DFT results

Within HSE06 on r2SCAN geometries, an O atom (of a hydroxyl; neighbours Ga at 1.88 Å (which has 4 O), In at 2.17 Å (5 O); H at 0.977 Å; 0.98 Å from the defect) at interstitial H (charge +1; as a hydroxyl; nearest metals Ga at 2.3 Å, Zn at 2.5 Å, In at 2.6 Å, Ga at 2.8 Å and Zn at 3.4 Å) in InGaZnO4 in a low-density amorphous state at 5.24 g/cm³ (remark: such values missed their lab check; a learned potential made the glass; includes a lasting rearrangement of the glass) is found to have a ¹⁷O C_Q of 6.91 MHz and an electric field gradient asymmetry parameter of 0.71.
Within PBEsol, polar orthorhombic (Pca21) Hf0.5Zr0.5O2 with Sc on 6.25% of the cation sites and W on 3.12% of the cation sites (stress-free, one quasi-random Zr15Hf14Sc2WO64 cell, single domain, axis 1 the long one and 3 along the polarization as counted from fluorite) (remark: not checked against measurements) is found to have a piezo coefficient d33 of -2.3 pm/V, a piezo coefficient d31 of -3.6 pm/V, a piezo coefficient d32 of -2.3 pm/V, a piezo coefficient d15 of -3.5 pm/V, a piezo coefficient d24 of 8.4 pm/V and a piezoelectric strain coefficient d33,f of a laterally clamped film, along c of -4.09 pm/V.
Within harmonic transition-state theory on r2SCAN+rVV10//rev-vdW-DF2, the reaction PH* → H* + P* on Mo/N-terminated β-Mo2N(001) (remark: the same calculation in rev-vdW-DF2 missed its lab check on barriers; the saddle is mainly another motion than the bond's breaking) is found to have a lg(k_rev/s⁻¹) at 300 °C, site-normalised, unit coverages of 5.2.
The reaction Ga-O + H2O → Ga-OH + H-O of one molecule with one Ga-O bond in Ga2O3 glass (for one representative 1.82 Å Ga–O bond, attacked Ga coordinated by 4 O, leaving O by 3 Ga, at 119° and 133° to the breaking bond) was studied in transition-state theory on r2SCAN+rVV10 (remark: not checked against measurements; a learned potential made the glass; other bonds change too; the attacked bond doesn't fully break; no tunnelling or back reaction), where its decadic logarithm of the kinetic prefactor in s⁻¹ with the zero-point vibrational term at 25 °C equals 13.6, its decadic logarithm of the kinetic prefactor in s⁻¹ with the zero-point vibrational term at 400 °C equals 13.4 and its decadic logarithm of the kinetic prefactor in s⁻¹ with the zero-point vibrational term at 900 °C equals 13.4.
B2 GaRu (space group Pm-3m) (r2SCAN-relaxed structure) was studied in r2SCAN+SOC, where its resistivity–mean free path product, constant-λ approximation equals 5.92 ×10⁻¹⁶ Ω m².
Within RPBE on rescaled r2SCAN geometries, a freestanding 0.92-nm-diameter nanowire oriented along the [100] direction of Cu (space group Fm-3m) (21 atoms per unit cell, T = 300 K, transport along the wire axis) (remark: not checked against measurements) is found to have a ballistic conductance at -0.2 eV relative to the Fermi level of 8.12 G₀, a ballistic conductance at -0.1 eV relative to the Fermi level of 9.71 G₀, a ballistic conductance at +0.1 eV relative to the Fermi level of 9.45 G₀ and a ballistic conductance at +0.2 eV relative to the Fermi level of 8.18 G₀.
Within B2GP-PLYP-D3(BJ)//ωB97X-D3(BJ), the H⁻ + Si(OSiH3)⁺ ion-pair channel of gas-phase SiH(OSiH3) under electron impact (remark: not checked against measurements) is found to have a thermodynamic threshold energy at 0 K of 8.72 eV.
Within HSE06, interstitial hydrogen near the interface of a pseudomorphic Si0.5Ge0.5 layer on Si(001) (4.2 Å into the Si0.5Ge0.5 from interface 1, 2 Si neighbours at charge +1, 1 Si at charge -1) (remark: one site in one model) is found to have a net magnetic moment (spin only) in charge state +1 of 0.00 μ_B, a nearest-neighbour distance of the H atom (H–Si), q = +1 of 1.595 Å and a q_IAO(H), charge state +1 of -0.14 e.
the reaction NiCp(NO)(g) + 6 SiH2Cl2(g) → NiSi2(s) + CpH(g) + 4 SiHCl3(g) + 7/2 H2(g) + NO(g) was studied in optB88-vdW//rev-vdW-DF2 (remark: this method missed its lab check, putting depositions too far uphill), where its electronic energy of reaction equals -0.28 eV, its ΔG at 200 °C with each gas at 1 bar equals -1.56 eV, its ΔG at 300 °C with each gas at 1 bar equals -1.79 eV and its ΔG at 400 °C with each gas at 1 bar equals -2.03 eV.
Within r2SCAN+rVV10, a free-standing (001)-cut slab of Pbca TiO2 (brookite) containing 6 layers of metal atoms (hkl in the 9.2 × 5.4 × 5.1 Å cell setting, 5 HF/50 Å² adsorbed on each face) (remark: the same calculation in HSE06 missed its lab check; some molecules are loosely bound and turn easily; sensitive to the arrangement of H; the k-mesh can miss a band edge) is found to have an average bulk-referenced IP of the two surfaces of 7.70 eV.
gaseous AlH(CH3CH(CH3)O)(CH3) was studied in ωB97X-D3(BJ), where its molecular dipole moment equals 0.26 D.
Within optB88-vdW//rev-vdW-DF2, CHCHCHCHC* → CHCHC* + C2H2* on Mo(321) (remark: not checked against measurements) is found to have a reaction energy E_rxn, non-interacting separate adsorbates of -0.61 eV.